DFT results

When Au5Cu4Pt [P4/mmm, no. 123] is calculated with r2SCAN, the E_form is -0.04 eV atom⁻¹.
We ran r2SCAN on CuGe13Si17P [Pm, no. 6] and found that its E_form is 0.04 eV atom⁻¹.
We ran r2SCAN+rVV10 on In3TmSm2Se6 [C2/m, no. 12] and found that its E_form is -1.49 eV atom⁻¹.
We ran r2SCAN on NiPSe [P21/c, no. 14] and found that its E_form is -0.33 eV atom⁻¹.